Calculated properties

Q: What does DFT-LDA give for a neutral Te vacancy defect (VTe) (next to 4 Zn) in Zn2Hg2CdTe5 in Imm2 (pure-element reservoirs, 30-atom supercell) (remark: doubtful: it includes the strain energy of another functional's geometry)?
A: The defect formation energy is 3.34 eV.

Task: estimate the PET-OMat-S+D3(BJ) (machine-learned potential) result for a neutral Li vacancy defect (VLi) (next to 3 Br and 1 I) in Li2BrI in P3m1 (pure-element reservoirs, 36-atom supercell).
Answer: defect formation energy 2.96 eV

Task: estimate the PBE+D3 result for the neutral O self-interstitial (O_i) in cristobalite-like BPO4 (pure-element reservoirs, 48-atom supercell) (remark: doubtful: it includes the strain energy of another functional's geometry).
Answer: defect formation energy 2.75 eV

Task: estimate the PET-OMAD-S (machine-learned potential) result for the neutral Ge self-interstitial (Ge_i) in SiGe in P1 (48-atom host supercell, Ge-rich regime).
Answer: defect formation energy 3.16 eV

Q: What does SCAN give for neutral interstitial N (N_i) in L12 Cu3Au (32-atom host supercell, Au-rich regime) (remark: doubtful: it includes the strain energy of another functional's geometry)?
A: The defect formation energy is 1.41 eV.

Task: estimate the vdW-DF result for a neutral Cl vacancy defect (VCl) in rock-salt LiCl in Fm-3m (54-atom host supercell, Li-rich regime).
Answer: defect formation energy 1.01 eV

Task: estimate the r2SCAN+D4 result for a neutral Hg-on-Cd antisite (HgCd) in HgCdTe2 in P3m1 (pure-element reservoirs, 36-atom supercell) (remark: doubtful: it includes the strain energy of another functional's geometry).
Answer: defect formation energy 0.74 eV

Task: estimate the SevenNet-0+D3(BJ) (machine-learned potential) result for a neutral Sb-on-Bi antisite (site 2 of 4) in Bi2SbTe3 in P3m1 (36-atom cell, from the pure elements).
Answer: defect formation energy 0.24 eV